Calculated properties

adsorbate-free Cu(111), surface Cu atom (bonded to 9 Cu, and to Mo of the adsorbate; 0.2 Å below the adsorbate-free surface's top heavy atom) beside intact adsorbed MoO2Cl2, coverage 1.14 per nm² by r²SCAN ΔSCF on r²SCAN+rVV10 geometries (remark: its lab check passed, but had no case like this; partly dissociated, with a bond stretched by over 18%; at best metastable, as a reacted form is lower) => core-level Cu 2p3/2 binding energy (from the Fermi level, calibrated to one measured line) 933.05 eV, core-level Cu 2p3/2 binding-energy shift (relative to the substrate's own line) 0.24 eV, initial-state part of the Cu 2p3/2 shift (relative to the substrate's own line) 0.36 eV, final-state (screening) part of the Cu 2p3/2 shift (relative to the substrate's own line) -0.12 eV